Relaxed structures from a DFT study of a Si dangling bond (backed by two Si and one O) near the interface of SiO2 on Si(001)

They can include metastable forms and reference structures, such as a clean host or a free molecule. Learned potentials proposed many of the starting structures, and made any amorphous part.

A reaction's end (H7O86Si166, charge +1), relaxed in r2SCAN:
259
Lattice="12.1738 0 0 0 12.1738 0 -0.3008 0.1299 29.8115" pbc="T T T"
O 5.984 6.066 0.097
Si 9.365 11.245 0.111
O 3.816 1.386 0.207
Si 2.47 8.946 0.406
Si 2.268 0.917 0.543
O 10.426 10.086 0.47
Si 4.496 5.55 0.637
Si 11.739 7.673 0.631
Si 7.12 10.563 0.629
Si 5.293 1.917 0.7
Si 11.915 3.906 0.726
Si 7.469 6.612 0.674
Si 9.567 3.28 0.887
O 9.886 0.305 1.003
Si 2.33 10.977 1.683
Si 3.527 7.336 1.822
Si 6.12 0.076 1.924
Si 1.121 2.431 1.946
Si 7.212 8.586 1.931
Si 10.916 9.429 1.917
Si 8.421 4.959 2.033
Si 12.11 5.864 1.981
Si 4.827 3.734 2.07
Si 9.668 1.392 2.213
Si 4.18 11.557 3.147
Si 5.333 8.007 3.239
Si 0.52 10.415 3.162
Si 2.924 3.138 3.313
Si 1.772 6.638 3.257
Si 9.049 9.091 3.327
Si 7.812 0.687 3.431
Si 11.587 1.78 3.446
Si 6.649 4.281 3.409
Si 10.255 5.551 3.384
Si 1.129 8.546 4.54
Si 3.55 1.218 4.561
Si 5.998 6.176 4.641
Si 4.757 9.801 4.628
Si 10.881 3.676 4.692
Si 2.369 4.915 4.721
Si 8.448 10.959 4.667
Si -0.044 12.108 4.72
Si 7.21 2.479 4.787
Si 9.657 7.341 4.757
Si 1.784 0.608 6.016
Si 5.336 1.833 6.019
Si 0.524 4.305 6.046
Si 4.206 5.528 6.037
Si 11.526 7.969 6.017
Si 2.933 9.154 5.97
Si 6.6 10.367 6.009
Si 10.265 11.555 6.045
Si 9.069 3.071 6.077
Si 7.805 6.735 6.057
Si 9.672 1.227 7.397
Si 1.145 2.453 7.367
Si 4.779 3.675 7.38
Si 8.431 4.902 7.412
Si -0.071 6.134 7.39
Si 3.569 7.353 7.376
Si 7.207 8.558 7.408
Si 10.881 9.754 7.417
Si 2.36 10.964 7.379
Si 5.989 12.193 7.377
Si 7.824 0.637 8.732
Si 11.496 1.856 8.742
Si 2.959 3.078 8.738
Si 10.271 5.522 8.748
Si 1.754 6.726 8.746
Si 4.174 11.571 8.746
Si 6.601 4.272 8.757
Si 5.39 7.939 8.765
Si 9.044 9.145 8.771
Si 0.533 10.393 8.755
Si -0.074 0.052 10.116
Si 3.563 1.244 10.089
Si 7.233 2.458 10.112
Si 10.898 3.692 10.104
Si 2.373 4.899 10.11
Si 5.986 6.094 10.131
Si 9.637 7.305 10.134
Si 1.124 8.549 10.092
Si 4.785 9.765 10.117
Si 8.434 10.996 10.101
Si 5.392 1.844 11.445
Si 2.948 9.137 11.444
Si 1.747 0.66 11.48
Si 9.062 3.104 11.464
Si 0.567 4.279 11.47
Si 4.168 5.496 11.519
Si 7.813 6.682 11.508
Si 11.478 7.927 11.457
Si 6.609 10.395 11.464
Si 10.258 11.625 11.454
Si 9.679 1.297 12.818
Si 4.805 3.637 12.846
Si -0.033 6.104 12.81
Si 7.186 8.55 12.794
Si 10.829 9.767 12.769
Si 2.332 10.961 12.77
Si 5.992 12.223 12.831
Si 1.186 2.484 12.888
Si 8.444 4.867 12.916
Si 3.533 7.348 12.857
Si 8.99 9.197 14.126
Si 0.498 10.323 14.09
Si 4.136 11.55 14.139
Si 7.829 0.746 14.159
Si 11.495 1.905 14.206
Si 10.353 5.519 14.184
Si 5.372 7.978 14.175
Si 3.049 3.012 14.285
Si 6.575 4.229 14.275
Si 1.735 6.699 14.253
Si 9.72 7.402 15.449
Si 8.363 11.066 15.443
Si -0.102 12.156 15.417
Si 5.976 6.16 15.498
Si 3.582 1.104 15.634
Si 10.922 3.715 15.629
Si 2.51 4.892 15.6
Si 1.05 8.549 15.565
Si 4.769 9.782 15.563
Si 7.149 2.396 15.739
Si 7.942 6.584 16.66
Si 10.281 11.432 16.717
Si 1.765 0.102 16.811
Si 2.823 9.36 16.832
Si 6.438 10.924 16.787
Si 8.889 3.552 16.874
Si 0.68 4.334 16.912
Si 11.254 8.466 16.897
Si 5.542 1.049 16.988
Si 4.303 5.575 17.027
O 8.304 5.063 17.165
O 10.739 9.963 17.286
O 2.31 10.827 17.351
O 0.41 5.792 17.595
H 4.788 4.357 17.748
H 10.052 0.137 17.91
O 7.837 7.614 17.927
O 1.235 0.764 18.223
O 1.02 3.369 18.206
O 3.056 8.433 18.182
O 6.893 10.164 18.193
O 9.242 3.093 18.424
O 11.357 7.854 18.417
Si 4.132 7.307 18.66
Si 11.732 6.353 18.84
Si 7.018 8.672 18.816
Si 1.596 2.109 19.016
O 10.397 5.465 18.997
O 5.525 8.085 18.985
Si 4.617 1.357 19.177
O 3.194 2.193 19.237
Si 9.635 4.175 19.565
O 4.352 12.039 19.807
O 3.699 6.729 20.145
O 5.615 2.173 20.175
O 0.433 6.308 20.18
O 7.835 8.806 20.211
H 10.915 0.198 20.38
O 0.779 1.992 20.446
O 8.376 4.665 20.411
O 10.679 3.406 20.529
H 2.154 11.021 20.573
O 6.054 5.738 20.797
Si 3.481 11.409 21.046
O 10.603 0.823 21.057
O 7.985 1.48 21.053
H 2.413 7.943 21.099
O 8.744 11.126 21.145
Si 11.588 2.315 21.194
Si 4.691 6.375 21.397
Si 6.521 2.065 21.498
Si 7.26 4.954 21.52
Si 8.118 9.654 21.546
Si 8.991 0.422 21.686
Si 0.549 6.921 21.666
O 4.222 10.126 21.691
O 1.728 8.016 21.774
O 6.745 3.535 22.119
O 11.329 7.633 22.056
O 3.343 0.378 22.19
O 5.068 7.72 22.199
O 3.999 5.26 22.335
O 6.731 9.838 22.331
O 9.212 9.019 22.52
O 5.869 1.079 22.613
O 0.775 5.642 22.637
Si 5.235 9.273 22.604
O 11.697 2.59 22.753
O 7.787 5.861 22.753
Si 4.339 1.144 23.203
O 3.925 2.698 23.15
O 9.947 4.548 23.22
Si 10.409 8.217 23.233
O 9.088 0.629 23.251
Si 3.888 4.24 23.589
Si 10.974 3.515 23.907
Si 8.94 5.65 23.871
O 9.754 7.02 24.111
Si 1.088 5.302 24.18
O 11.296 9.145 24.222
O 4.987 9.438 24.199
O 2.458 4.481 24.288
O 11.303 0.235 24.468
Si 9.869 0.943 24.644
O 4.254 0.453 24.666
O -0.079 4.31 24.737
O 5.054 4.513 24.68
O 10.105 2.526 24.831
O 1.707 11.987 24.949
O 1.142 6.666 25.019
O 4.81 7.049 25.115
O 8.361 5.108 25.262
Si 5.439 8.5 25.452
O 7.067 8.484 25.589
Si 0.24 12.147 25.614
Si 11.18 9.371 25.839
Si 3.099 12.268 25.753
O 9.028 0.403 25.871
Si 4.946 5.624 25.861
O 9.585 9.428 26.081
O -0.237 10.743 26.297
Si 1.122 7.37 26.478
O 2.264 8.517 26.495
O 0.326 1.313 26.557
O 11.863 8.124 26.629
Si 8.072 9.251 26.617
O 2.919 1.387 26.719
O 3.325 10.992 26.708
Si 7.739 5.071 26.753
O 3.666 5.256 26.751
O 6.274 5.753 26.758
O 7.44 10.732 26.815
O 4.824 8.958 26.88
O 7.444 3.547 27.177
Si 8.256 12.076 27.191
Si 3.329 9.47 27.255
Si 1.571 1.921 27.459
O 1.759 3.541 27.604
O 1.379 6.196 27.58
O 7.26 1.033 27.741
Si 2.479 5.001 27.811
O 8.737 5.865 27.752
O 8.177 8.455 28.012
Si 7.279 2.511 28.402
O 9.319 11.722 28.35
Si 8.746 7.14 28.794
O 3.021 9.384 28.839
O 1.28 1.196 28.877
H -0.157 4.275 29.129
O 5.888 2.605 29.237
H 6.036 10.479 29.194
O 8.562 2.79 29.335
O 3.168 5.154 29.267
O 10.278 7.416 29.313
O 0.677 8.451 29.805

A reaction's end (H7O86Si166, charge +1), relaxed in r2SCAN:
259
Lattice="12.1738 0 0 0 12.1738 0 -0.3008 0.1299 29.8115" pbc="T T T"
O 0.975 8.326 0
O 5.981 6.07 0.101
Si 9.366 11.249 0.106
O 3.816 1.387 0.211
Si 2.469 8.949 0.403
Si 2.265 0.924 0.537
O 10.423 10.087 0.474
Si 4.492 5.552 0.635
Si 11.736 7.676 0.628
Si 7.121 10.565 0.625
Si 5.295 1.921 0.695
Si 11.914 3.909 0.728
Si 7.468 6.617 0.669
Si 9.566 3.283 0.888
O 9.885 0.303 1.01
Si 2.328 10.982 1.678
Si 3.526 7.339 1.823
Si 6.12 0.078 1.921
Si 1.121 2.434 1.947
Si 7.21 8.589 1.929
Si 10.914 9.431 1.918
Si 8.421 4.964 2.032
Si 12.109 5.868 1.98
Si 4.827 3.736 2.067
Si 9.667 1.394 2.214
Si 4.179 11.559 3.143
Si 5.332 8.008 3.239
Si 0.52 10.416 3.16
Si 2.925 3.14 3.312
Si 1.772 6.64 3.257
Si 9.046 9.092 3.327
Si 7.81 0.687 3.43
Si 11.587 1.782 3.446
Si 6.65 4.283 3.407
Si 10.255 5.553 3.384
Si 1.13 8.548 4.54
Si 3.551 1.219 4.559
Si 5.998 6.177 4.639
Si 4.757 9.803 4.626
Si 10.882 3.678 4.691
Si 2.37 4.917 4.721
Si 8.447 10.96 4.666
Si -0.043 12.109 4.72
Si 7.21 2.48 4.785
Si 9.657 7.342 4.757
Si 1.785 0.608 6.015
Si 5.336 1.833 6.017
Si 0.526 4.304 6.045
Si 4.207 5.527 6.037
Si 11.527 7.969 6.016
Si 2.935 9.154 5.97
Si 6.599 10.367 6.008
Si 10.266 11.555 6.043
Si 9.069 3.07 6.075
Si 7.806 6.734 6.056
Si 9.673 1.227 7.395
Si 1.149 2.453 7.366
Si 4.781 3.675 7.38
Si 8.432 4.9 7.41
Si -0.069 6.133 7.389
Si 3.571 7.352 7.376
Si 7.208 8.557 7.406
Si 10.883 9.754 7.415
Si 2.363 10.965 7.378
Si 5.989 12.194 7.376
Si 7.824 0.637 8.731
Si 11.499 1.856 8.739
Si 2.962 3.075 8.739
Si 10.273 5.518 8.745
Si 1.758 6.721 8.746
Si 4.176 11.572 8.746
Si 6.604 4.27 8.757
Si 5.392 7.937 8.765
Si 9.045 9.142 8.767
Si 0.535 10.392 8.753
Si -0.069 0.053 10.112
Si 3.568 1.244 10.094
Si 7.233 2.456 10.114
Si 10.9 3.689 10.105
Si 2.376 4.894 10.113
Si 5.988 6.091 10.13
Si 9.636 7.301 10.13
Si 1.129 8.546 10.088
Si 4.789 9.764 10.115
Si 8.434 10.995 10.096
Si 11.482 7.918 11.446
Si 2.952 9.133 11.441
Si 10.259 11.629 11.445
Si 1.749 0.661 11.481
Si 5.395 1.845 11.454
Si 9.063 3.1 11.464
Si 0.57 4.269 11.472
Si 4.174 5.49 11.521
Si 7.816 6.675 11.507
Si 6.612 10.396 11.464
Si 10.834 9.764 12.745
Si 9.68 1.293 12.82
Si -0.03 6.099 12.805
Si 7.178 8.543 12.789
Si 2.347 10.963 12.765
Si 5.999 12.221 12.836
Si 1.19 2.479 12.899
Si 4.808 3.637 12.86
Si 8.44 4.859 12.918
Si 3.541 7.346 12.853
Si 8.997 9.2 14.1
Si 0.498 10.32 14.066
Si 4.143 11.554 14.144
Si 7.833 0.756 14.17
Si 11.489 1.902 14.214
Si 10.362 5.491 14.174
Si 1.747 6.68 14.243
Si 5.372 7.976 14.183
Si 3.049 3.014 14.3
Si 6.58 4.224 14.292
Si 9.69 7.384 15.406
Si 8.342 11.045 15.432
Si -0.068 12.144 15.408
Si 5.973 6.16 15.51
Si 1.101 8.559 15.532
Si 3.598 1.105 15.64
Si 10.925 3.709 15.649
Si 2.507 4.893 15.622
Si 4.778 9.787 15.566
Si 7.155 2.396 15.768
Si 7.934 6.595 16.676
Si 10.255 11.517 16.66
Si 1.786 0.118 16.827
Si 11.307 8.332 16.805
Si 6.431 10.935 16.81
Si 8.895 3.563 16.907
Si 0.677 4.339 16.941
Si 2.845 9.372 16.853
Si 5.541 1.059 17.022
Si 4.305 5.574 17.044
O 8.304 5.076 17.158
O 10.738 9.95 17.367
O 2.303 10.828 17.361
O 0.361 5.81 17.59
H 4.791 4.349 17.748
H 10.05 0.12 17.91
O 7.867 7.651 17.92
O 1.232 0.802 18.196
O 1.035 3.394 18.227
O 3.064 8.43 18.186
O 6.902 10.172 18.201
H 10.641 9.876 18.331
O 9.259 3.115 18.442
O 11.337 7.865 18.379
Si 4.141 7.304 18.68
Si 7.03 8.682 18.838
Si 11.706 6.354 18.866
O 10.358 5.504 19.024
O 5.541 8.081 18.971
Si 1.577 2.118 19.061
Si 4.603 1.354 19.221
O 3.19 2.196 19.232
Si 9.672 4.163 19.621
O 4.321 12.025 19.806
O 5.612 2.15 20.206
O 0.438 6.375 20.174
O 3.711 6.729 20.155
O 7.861 8.822 20.214
O 8.39 4.636 20.444
O 0.79 1.988 20.467
O 10.783 3.445 20.509
H 2.129 11.015 20.587
O 6.061 5.718 20.801
O 10.585 0.891 21.117
O 7.99 1.468 21.067
H 2.431 7.975 21.145
O 8.745 11.147 21.108
Si 3.458 11.397 21.06
Si 11.538 2.212 21.2
Si 4.705 6.361 21.41
Si 6.548 2.032 21.524
Si 7.261 4.928 21.541
Si 8.126 9.713 21.547
Si 9.11 0.452 21.645
Si 0.544 6.961 21.682
O 4.201 10.101 21.679
O 1.72 8.06 21.788
O 11.316 7.672 22.041
O 6.731 3.518 22.138
O 3.343 0.362 22.204
O 5.078 7.713 22.199
O 3.994 5.253 22.337
O 6.717 9.852 22.305
O 9.195 9.047 22.534
O 5.86 1.069 22.637
O 0.769 5.683 22.642
Si 5.236 9.273 22.595
O 11.768 2.649 22.736
O 7.772 5.854 22.766
Si 4.334 1.14 23.214
O 3.903 2.69 23.162
O 9.954 4.568 23.195
Si 10.396 8.243 23.233
O 9.028 0.537 23.257
Si 3.868 4.233 23.592
Si 10.984 3.514 23.863
Si 8.95 5.653 23.863
O 9.748 7.034 24.1
Si 1.066 5.309 24.183
O 11.298 9.15 24.227
O 4.987 9.439 24.191
O 2.439 4.49 24.287
O 11.293 0.24 24.458
Si 9.841 0.932 24.593
O 4.243 0.453 24.682
O -0.11 4.335 24.74
O 5.036 4.512 24.683
O 10.08 2.522 24.756
O 1.138 6.671 25.029
O 1.694 11.997 24.959
O 4.806 7.055 25.12
O 8.38 5.115 25.263
Si 5.436 8.507 25.448
O 7.063 8.491 25.594
Si 0.218 12.164 25.605
Si 11.179 9.384 25.839
Si 3.083 12.278 25.761
O 9.049 0.434 25.883
Si 4.94 5.626 25.859
O 9.584 9.429 26.084
O -0.248 10.758 26.301
Si 1.116 7.38 26.482
O 2.261 8.524 26.5
O 0.311 1.326 26.559
O 11.861 8.139 26.639
Si 8.071 9.262 26.614
O 2.908 1.398 26.728
Si 7.743 5.074 26.743
O 6.275 5.749 26.75
O 3.311 11.006 26.726
O 3.665 5.265 26.761
O 7.447 10.746 26.813
O 4.82 8.973 26.875
O 7.452 3.551 27.179
Si 8.269 12.09 27.179
Si 3.325 9.48 27.253
Si 1.555 1.933 27.454
O 1.747 3.553 27.611
O 1.376 6.211 27.593
O 7.264 1.033 27.752
Si 2.471 5.011 27.811
O 8.731 5.871 27.755
O 8.173 8.467 28.015
Si 7.282 2.514 28.398
O 9.321 11.727 28.352
Si 8.742 7.149 28.786
O 3.025 9.383 28.843
O 1.269 1.214 28.881
H -0.158 4.279 29.131
O 5.891 2.612 29.24
H 6.03 10.477 29.195
O 8.561 2.794 29.342
O 3.16 5.157 29.273
O 10.272 7.419 29.318

A reaction's end (H7O86Si166, charge +1), relaxed in r2SCAN:
259
Lattice="12.1738 0 0 0 12.1738 0 -0.3008 0.1299 29.8115" pbc="T T T"
O 0.968 8.327 0
O 5.972 6.07 0.101
Si 9.359 11.249 0.11
O 3.808 1.389 0.212
Si 2.462 8.951 0.403
Si 2.258 0.925 0.536
O 10.415 10.085 0.474
Si 4.483 5.553 0.636
Si 11.729 7.677 0.627
Si 7.113 10.566 0.625
Si 5.287 1.924 0.695
Si 11.906 3.909 0.727
Si 7.46 6.617 0.667
Si 9.559 3.283 0.887
O 9.882 0.299 1.018
Si 2.321 10.984 1.678
Si 3.518 7.341 1.822
Si 6.112 0.081 1.919
Si 1.113 2.436 1.946
Si 7.202 8.589 1.927
Si 10.906 9.431 1.918
Si 8.413 4.965 2.03
Si 12.101 5.868 1.979
Si 4.819 3.737 2.069
Si 9.66 1.395 2.216
Si 4.172 11.562 3.142
Si 5.324 8.011 3.236
Si 0.512 10.419 3.159
Si 2.916 3.143 3.312
Si 1.763 6.642 3.255
Si 9.038 9.094 3.326
Si 7.802 0.69 3.43
Si 11.58 1.786 3.447
Si 6.642 4.285 3.406
Si 10.246 5.556 3.381
Si 1.122 8.551 4.537
Si 3.543 1.222 4.558
Si 5.99 6.181 4.637
Si 4.749 9.806 4.623
Si 10.873 3.682 4.689
Si 2.361 4.919 4.719
Si 8.439 10.963 4.664
Si 12.122 12.111 4.718
Si 7.202 2.483 4.784
Si 9.649 7.345 4.755
Si 1.776 0.611 6.013
Si 5.328 1.837 6.016
Si 0.517 4.309 6.043
Si 4.199 5.531 6.034
Si 11.519 7.973 6.014
Si 2.927 9.159 5.966
Si 6.591 10.37 6.006
Si 10.257 11.558 6.042
Si 9.061 3.075 6.074
Si 7.797 6.738 6.054
Si 9.665 1.23 7.392
Si 1.138 2.457 7.362
Si 4.772 3.68 7.377
Si 8.425 4.905 7.408
Si 12.096 6.139 7.387
Si 3.563 7.357 7.372
Si 7.199 8.562 7.405
Si 10.874 9.758 7.413
Si 2.354 10.968 7.375
Si 5.98 12.196 7.373
Si 7.816 0.64 8.727
Si 11.489 1.86 8.737
Si 2.951 3.082 8.733
Si 10.265 5.524 8.743
Si 1.75 6.729 8.741
Si 4.167 11.576 8.743
Si 6.596 4.276 8.753
Si 5.382 7.941 8.763
Si 9.037 9.146 8.767
Si 0.526 10.395 8.751
Si -0.079 0.055 10.11
Si 3.554 1.249 10.085
Si 7.223 2.459 10.106
Si 10.892 3.695 10.1
Si 2.371 4.904 10.105
Si 5.981 6.097 10.13
Si 9.631 7.307 10.131
Si 1.12 8.552 10.087
Si 4.779 9.768 10.113
Si 8.427 10.998 10.094
Si 5.379 1.854 11.441
Si 2.943 9.134 11.442
Si 10.252 11.629 11.446
Si 1.739 0.666 11.477
Si 9.051 3.107 11.455
Si 0.563 4.284 11.461
Si 4.166 5.495 11.518
Si 7.812 6.679 11.507
Si 11.477 7.922 11.45
Si 6.603 10.401 11.459
Si 5.978 0.056 12.819
Si 9.671 1.299 12.808
Si -0.036 6.102 12.808
Si 7.169 8.55 12.787
Si 10.832 9.77 12.755
Si 2.34 10.969 12.762
Si 1.187 2.495 12.882
Si 4.798 3.639 12.855
Si 8.433 4.859 12.915
Si 3.533 7.347 12.853
Si 7.808 0.779 14.144
Si 9.001 9.171 14.111
Si 0.508 10.296 14.078
Si 4.137 11.554 14.144
Si 11.479 1.941 14.188
Si 10.348 5.498 14.172
Si 1.742 6.682 14.245
Si 5.368 7.974 14.181
Si 3.039 3.018 14.296
Si 6.569 4.229 14.286
Si 9.706 7.37 15.435
Si 8.242 11.054 15.396
Si -0.016 12.209 15.369
Si 5.967 6.16 15.51
Si 3.591 1.107 15.638
Si 10.918 3.723 15.649
Si 2.5 4.891 15.621
Si 1.066 8.527 15.561
Si 4.758 9.778 15.564
Si 7.143 2.398 15.762
Si 10.324 11.239 16.325
Si 7.929 6.589 16.674
Si 1.801 0.107 16.847
Si 2.825 9.346 16.845
Si 6.383 10.929 16.836
Si 8.886 3.56 16.902
Si 0.675 4.335 16.947
Si 11.269 8.388 16.869
Si 5.528 1.066 17.026
Si 4.299 5.568 17.041
O 8.282 5.065 17.16
O 10.733 9.931 17.156
O 2.302 10.812 17.351
O 0.385 5.796 17.61
H 4.791 4.338 17.734
O 7.851 7.64 17.919
H 9.845 0.452 18.234
O 1.236 0.777 18.214
O 1.023 3.361 18.213
O 3.061 8.416 18.182
O 6.887 10.166 18.205
O 9.248 3.096 18.433
O 11.332 7.854 18.406
H 10.223 12.102 18.621
Si 4.138 7.295 18.681
Si 7.027 8.674 18.843
Si 11.704 6.351 18.867
O 10.365 5.472 19.001
O 5.533 8.077 18.969
Si 1.569 2.105 19.069
Si 4.595 1.353 19.231
O 3.182 2.193 19.242
Si 9.668 4.149 19.613
O 4.315 12.021 19.805
O 5.61 2.145 20.211
O 0.421 6.341 20.188
O 3.708 6.718 20.155
O 7.837 8.813 20.226
O 8.384 4.631 20.433
O 0.779 1.979 20.472
O 10.764 3.421 20.51
H 2.125 11.01 20.592
O 6.058 5.717 20.802
O 10.582 0.879 21.149
O 7.992 1.47 21.073
H 2.413 7.964 21.129
O 8.722 11.149 21.126
Si 3.454 11.39 21.063
Si 11.53 2.204 21.214
Si 4.7 6.356 21.413
Si 6.548 2.033 21.529
Si 7.262 4.927 21.536
Si 8.12 9.706 21.553
Si 9.099 0.447 21.665
Si 0.535 6.945 21.685
O 4.202 10.098 21.68
O 1.713 8.043 21.785
O 6.729 3.519 22.138
O 11.312 7.652 22.058
O 3.345 0.36 22.203
O 5.07 7.707 22.204
O 3.994 5.246 22.342
O 6.715 9.84 22.322
O 9.193 9.042 22.536
O 5.86 1.07 22.643
Si 5.231 9.266 22.6
O 11.769 2.654 22.744
O 0.771 5.67 22.651
O 7.776 5.853 22.76
Si 4.332 1.137 23.217
O 3.899 2.687 23.17
O 9.957 4.572 23.204
Si 10.391 8.239 23.237
O 9.008 0.543 23.275
Si 3.866 4.23 23.599
Si 10.985 3.517 23.872
Si 8.946 5.655 23.865
O 9.737 7.037 24.113
Si 1.066 5.305 24.192
O 11.292 9.15 24.231
O 4.974 9.434 24.195
O 2.44 4.488 24.299
O 11.282 0.24 24.462
Si 9.833 0.937 24.603
O 4.239 0.449 24.684
O 5.034 4.508 24.691
O 10.078 2.526 24.763
O -0.109 4.333 24.754
O 1.136 6.67 25.034
O 1.687 11.997 24.96
O 4.801 7.052 25.126
O 8.367 5.112 25.261
Si 5.428 8.506 25.452
O 7.056 8.492 25.596
Si 0.211 12.163 25.606
Si 11.174 9.383 25.842
Si 3.076 12.277 25.762
O 9.044 0.443 25.896
Si 4.936 5.623 25.865
O 9.579 9.431 26.09
O -0.253 10.758 26.305
Si 1.11 7.38 26.485
O 2.254 8.524 26.505
O 0.304 1.326 26.56
O 11.856 8.139 26.644
Si 8.065 9.263 26.614
O 2.901 1.398 26.728
Si 7.737 5.072 26.743
O 3.303 11.006 26.729
O 3.66 5.264 26.768
O 6.269 5.746 26.758
O 7.441 10.746 26.817
O 4.814 8.973 26.879
O 7.447 3.548 27.179
Si 8.26 12.091 27.185
Si 3.319 9.48 27.255
Si 1.548 1.933 27.453
O 1.74 3.553 27.612
O 1.37 6.211 27.598
O 7.25 1.03 27.759
Si 2.464 5.01 27.814
O 8.727 5.869 27.754
O 8.165 8.466 28.016
Si 7.273 2.513 28.399
O 9.313 11.73 28.358
Si 8.735 7.148 28.784
O 3.019 9.385 28.846
O 1.262 1.214 28.88
H -0.165 4.279 29.13
O 5.882 2.618 29.24
H 6.024 10.48 29.195
O 8.552 2.79 29.344
O 3.151 5.154 29.277
O 10.265 7.418 29.318
